First-principles data

| Compound | Symmetry | Functional | Remark | Net magnetic moment [μB per atom] | experiment |
|---|---|---|---|---|---|
| Ti4O7 | P-1 | DFT-PBE | - | 0.08 | - |
| FePS3 | C2/m | B3LYP | it relaxed far from the starting structure; in its own antiferromagnetic order | 0.00 | - |
| fcc Ir | Fm-3m | B3LYP | - | 0.00 | - |
| rocksalt UO | - | DFT-PBE | - | 0.98 | - |
| Heusler Pd$_{2}$HfIn | - | MS2 | - | 0.00 | - |
| BaMnF4 | Cmc21 | r2SCAN+rVV10 | in its own antiferromagnetic order | 0.00 | - |
| B2 HfRu | #221 | revTPSS | - | 0.00 | - |
| Gd$_{3}$Ga$_{5}$O$_{12}$ garnet | - | BLYP | in its own antiferromagnetic order | 0.00 | - |
| TiBe$_{12}$ | #139 | revTPSS | - | 0.00 | - |
| rocksalt CoO | #225 | r2SCAN+U | in its own antiferromagnetic order | 0.00 | - |
| NaYbP$_{2}$S$_{6}$ | #2 | DFT-PBE | - | 0.10 | - |
| hcp Dy | - | BLYP | 4f moments left out | 0.00 | saturation moment per atom = 10.2 μB (extrapolated to 0 K) |